Computed values

We ran LC-ωPBE-D3(BJ)/SMD//B3LYP-D4 on H3O⁺-mediated hydrolytic cleavage of the Si–Si bond in the silicon model cluster Si(SiH3)2F-SiH3 in aqueous acid (3 further explicit waters, etchant at 1 mol/L, associative path) (remark: this method missed its lab check; no saddle was found, so a constrained structure stands in for it; probably too high, as the hydronium must stay beside the bond) and found that its Gibbs energy of the first transition state relative to the separated reactants (Si-O forms, 25 °C) is 110.0 kJ/mol.
We ran LC-ωPBE-D3(BJ)/SMD//B3LYP-D4 on water-induced Si–Si bond scission in the SiH(SiH3)2-SiH3 cluster model of silicon in aqueous solution (6 further explicit waters, in pure water, associative path) (remark: this method missed its lab check; in ωB97M-V/SMD it lies below a neighboring minimum, so is no barrier from that side) and found that its Gibbs energy of the first transition state relative to the separated reactants (Si-O forms and 2 H transfers, 25 °C) is 105.0 kJ/mol.